DFT results

Calculations on K1 Np1 O8 V2 in C2/m, monoclinic with r2SCAN shifted to the HSE06 gap yield a RI (long-wavelength limit) of 1.89, a high-frequency relative permittivity of 3.56, a n(589 nm) of 1.94, a birefringence Δn at long wavelengths of 0.041, a Δn at 589 nm of 0.035 and an Abbe number (ν_d) of 20.